ScHfZr (space group I4mm) by DFT-r2SCAN -> DOS at EF with SOC 1.46 per eV per atom, SOC-corrected cohesive energy 5.12 eV per atom
CuPd3Se6 (space group R3) by DFT-r2SCAN -> lightness in the CIE L*a*b* color space 82, CIE 1976 a* coordinate -2, b* -1, CIELAB chroma 2
CaMg14Zr (space group P4/mmm) by DFT-r2SCAN -> maximum ρλ over the transport axes 22.5 ×10⁻¹⁶ Ω m²
La2AgAu3Si4 (space group P-4m2) by DFT-r2SCAN -> mean Bader charge on lanthanum atoms 1.62 e, mean Bader charge on silver atoms -0.36 e, mean Bader charge on gold atoms -1.28 e, mean Bader charge on silicon atoms 0.24 e